4H-SiC (P63mc) with Bi on 0.781% of the C sites (3.8×10²⁰ cm⁻³), periodic array of neutral dopants, site beside 4 Si (hexagonal), at the undoped r2SCAN lattice, site symmetry 3m | DFT (r2SCAN) (remark: not checked against measurements; another form is close in energy, and other methods may prefer it) | mean NN distance dNN of Bi: 2.353 Å | minimum nearest-neighbour distance of Bi: 2.351 Å | largest distance from Bi to a nearest neighbor: 2.359 Å | displacement of the Bi atom from its ideal lattice site: 0.01 Å | magnetic moment per impurity atom: 0.45 μB | mean NN distance dNN of the replaced atom (undoped host): 1.886 Å